First-principles data

LaRu2RhGa4 (R-3m, no. 166)
functional: r²SCAN
ΔH_f: -0.53 eV per atom

Pd3Pt4In (C2/m, no. 12)
functional: r²SCAN
ΔH_f: -0.24 eV per atom

C12H12ClNO5 (P2_1, no. 4)
functional: r2SCAN+rVV10
ΔH_f: -0.37 eV per atom

Mo2OsB2 (Pnnm)
functional: r²SCAN
ΔH_f: -0.37 eV per atom

Cs2HfBrCl5 (I4mm, no. 107)
functional: r2SCAN+rVV10
ΔH_f: -2.33 eV per atom

Cs2PbHgF6 (Fm-3m, no. 225)
functional: r²SCAN
ΔH_f: -2.45 eV per atom

K2BiF8 (C2/m)
functional: r²SCAN
ΔH_f: -2.26 eV per atom

Ti4ZnSbN2 (P-6m2, no. 187)
functional: r²SCAN
ΔH_f: -1.10 eV per atom

Li5CrI8 (Cmmm, no. 65)
functional: r2SCAN+U+rVV10
ΔH_f: -1.13 eV per atom

Ca3Cu3Zn (Cmcm, no. 63)
functional: r²SCAN
ΔH_f: -0.16 eV per atom

LaMg2Au4Al (R-3m, no. 166)
functional: r²SCAN
ΔH_f: -0.65 eV per atom

Ba6PtZn2 (P21/c)
functional: r²SCAN
ΔH_f: -0.30 eV per atom